| crystal | symmetry | system | method | remark | result |
|---|---|---|---|---|---|
| Rh | Fm-3m, no. 225 | interstitial He at the 1/2⟨110⟩ 60° dislocation, Burgers vector 1/2⟨110⟩, line along ⟨110⟩, glide plane (111), one defect per 8.0 Å of line | RPBE on PBEsol geometries | the same calculation in r2SCAN missed its lab check in other metals | dislocation binding energy Eb (Eb > 0 means attraction) 1.63 eV |
| Ru | P63/mmc, no. 194 | H-H pair (interstitial H), 96-site supercell, 5.16 Å apart, sharing no host neighbours, each H beside 6 Ru | DFT (r2SCAN) | - | change in total relaxation volume on association of the two defects -0.1 Å^3; maximum host-atom displacement 0.04 Å; Bader charge on H -0.20 e; minimum H-Ru distance 1.93 Å |
| Zr7P4 | C2/m, no. 12 | r2SCAN structure, axes b < c < a | LAK | - | ρλ product (constant mean free path, from the direction-averaged conductivity) 30.3 ×10⁻¹⁶ Ω m² |
| TaSi2 | P6222 | randomly placed Ta atoms on Si sites, 3.2 per 100 lattice sites, or 5% of the Si sites | DFT-PBEsol | - | g(EF), electronic density of states per atom at the Fermi level 0.39 states/(eV atom) |
| otherwise hydrogen-covered, 2×1-reconstructed (001) surface of silicon | - | reaction CH2CH(CH3)2* → H* + CH2C(CH3)2(g) (β-hydride elimination; the group's β H atom goes to the Si atom that bore the alkyl) at the two atoms of one dimer (Si-CH2CH(CH3)2 and Si-H), 2.36 nm² cell | rev-vdW-DF2//r2SCAN+rVV10 | not checked against measurements | energy of the separated products relative to the initial state 1.41 eV; reaction energy (to the adsorbed products, before desorption) 1.20 eV; energy change on desorption of the product molecule (adsorbed → gas) 0.21 eV |
| aqueous oxidation of the Si-Si bond of Si(SiH3)(NH2)(OH)-SiH3 (a cluster model of silicon with nitrogen) by H2O2 | - | 3 further explicit waters, etchant at 1 mol/L, multistep oxidation | LC-ωPBE-D3(BJ)/SMD//B3LYP-D4 | this method missed its lab check | Gibbs free energy of activation ΔG‡ at 25 °C for the greatest climb from the reactants or any previously reached minimum 78.8 kJ mol⁻¹; common logarithm of the transition-state theory (TST) rate per bond per second in 1 molar etchant at 25 °C -1.0 |
| NiSi | Pnma, no. 62 | - | DFT (r2SCAN) | - | bulk modulus B (uniform strain, no internal relaxation) 191 GPa |
| amorphous Al2O3 with 7.2 OH/nm² | - | MoCl5 adsorbed on a full inhibitor layer of bis(dimethylamino)dimethylsilane (bound by SiMe2(NMe2)2 + H* → SiC4H12N* + C2H7N; 1.8 per nm²), 1.11 nm² cell | transition-state theory on optB88-vdW//r2SCAN+rVV10 | not checked against measurements; it binds more strongly between the inhibitors; one patch of a glass that a learned potential made; the slab has a lower form; with estimated vibrations | Arrhenius E_des for intact molecular desorption at 400 °C 0.69 eV; log10(k_des/s⁻¹) for molecular desorption at 250 °C 9.9; log10(k_des/s⁻¹) for molecular desorption at 400 °C 11.4; log10(k_des/s⁻¹) for molecular desorption at 550 °C 12.3 |
| an isolated pair of neutral Se and Kr atoms | - | lowest electronic state found, relative to the separate atoms | scalar-relativistic Hartree-Fock | not checked against measurements | interaction energy at a separation of 0.3 Å 7905.3 eV; interaction energy at a separation of 0.35 Å 5329.7 eV; interaction energy at a separation of 0.4 Å 3726.2 eV; interaction energy at a separation of 0.45 Å 2654.7 eV; interaction energy at a separation of 0.5 Å 1956.8 eV; interaction energy at a separation of 0.6 Å 1105.0 eV |
| an O vacancy near the interface of amorphous HfO2 on amorphous InGaZnO4 | - | 5.6 Å into the amorphous HfO2 from interface 2, total charge +2, reaction: H in the O vacancy + H on a nearby anion → the vacancy + H2 | hybrid DFT (HSE06) | one path at one site in one model; the H2 is bound to the site; an end point may not be fully relaxed; may include a change elsewhere in the stack; more than one step, with one saddle converged; the reactants have a lower arrangement; not checked against measurements | forward reaction barrier 0.15 eV |
| *Nb(CH3)2Cl → *Nb(CH3)Cl + *CH3 on the Si-terminated (10-12) facet of NbSi2 | - | - | optB88-vdW//rev-vdW-DF2 | the same calculation in rev-vdW-DF2 missed its lab check; the surface itself rearranges | reaction barrier measured from the adsorbed reactant 0.46 eV |
| elementary step CH2* + * → CH* + H* on Mo(110) | - | - | optB88-vdW//rev-vdW-DF2 | the same calculation in rev-vdW-DF2 missed its lab check | reaction barrier measured from the adsorbed reactant 0.20 eV |
| gas-phase reaction Al(N(CH3)2)3 → Al(CH3NCH2)(N(CH3)2)2 + H | - | - | a collision-limit estimate on ωB97M-V//PBE0-D3(BJ) with Lindemann falloff | not checked against measurements | upper-limit log10 k (k in s⁻¹) at 300 °C with 100 Pa of N2 as bath gas -16.2 |
| bare cobalt(0001) | - | HfCl4 adsorbed on a full inhibitor layer of butanal (bound by butanal → C4H7O* + ½ H2; 6.1 per nm²), 1.47 nm² cell, gas at 10 Pa | transition-state theory on optB88-vdW//r2SCAN+rVV10 | not checked against measurements; with estimated vibrations | lg θeq for molecular adsorption at 250 °C, with no reactions considered -9.0 |
| neutral Ne atom interacting with a neutral Al atom in vacuum | - | lowest electronic state found | scalar-relativistic r2SCAN | - | highest occupied orbital eigenvalue εH at 0.1 Å -2.50 eV; highest occupied orbital eigenvalue εH at 0.15 Å -2.49 eV; highest occupied orbital eigenvalue εH at 0.2 Å -7.09 eV; highest occupied orbital eigenvalue εH at 0.25 Å -7.67 eV; highest occupied orbital eigenvalue εH at 0.3 Å -6.89 eV; highest occupied orbital eigenvalue εH at 0.35 Å -6.25 eV |
| ordered Hf0.5Zr0.5O2 | Pc, no. 7 | Si_Hf defect, an ordered alloy, in its lowest form at each charge | DD-r2SCAN | not checked against measurements | V_rel (q = 0) 6.5 Å^3; strain derivative of the formation energy in charge state 0 under tensile biaxial strain in the (001) plane -133 meV/%; dE_f/dε (uniaxial stress ∥ [100], tensile ε > 0, q = 0) -65 meV/% |